Computed values

formula	symmetry	theory	volume [Å³ per atom]
La2AsBr2	R-3m, #166	vdW-DF3-opt2	31.9
thallium yttrium telluride TlYTe2	R-3m, #166	r2SCAN+rVV10	34.1